First-principles data

ZrSSe in P3m1 | PBE+D3(BJ) (remark: without LO-TO splitting) | highest-frequency Γ mode without LO–TO splitting 309 cm-1
Mn2FePt9 in P4/mmm | PBEsol | net magnetic moment μ 1.09 μB per atom
trigonal kalsilite (KAlSiO4) | LDA | direction-averaged hole mass mh (harmonic mean) 1.862 m₀
α-LiAlO2 | GW (G₀W₀@PBE) | computed Eg^dir 8.948 eV